SnP₂O₇ (tin(IV) pyrophosphate) (space group #14) | a calculation of effective masses (r²SCAN on HSE06's structure, without spin-orbit coupling) (remark: or more) | hole mass in the heaviest direction: 50 mₑ
InZnCdOF₅ (space group #29) | r²SCAN+rVV10 (remark: or more) | hole mass in the heaviest direction: 50 mₑ